Simulation summary

a-InGaZnO4 obtained at a quenching rate of 270 K ps⁻¹, Ga atom (neighbours O at 1.80, 1.83 and 1.90 Å; H at 1.58 Å; nearest metal In at 2.95 Å; 1.58 Å from the defect) at an O vacancy holding one H (charge +1; as H on metal; the missing O was bonded to 2 In and 1 Ga; nearest metals Ga at 1.9 Å, In at 2.1 Å, In at 2.5 Å, Ga at 3.5 Å and In at 3.5 Å) by LAK ΔSCF on r2SCAN geometries (remark: not checked against measurements; a learned potential made the glass; without the cell's charged background, about 0.2 eV higher per unit of positive charge) → ΔBE(Ga 2p) relative to the Ga mean in the defect-free film 0.12 eV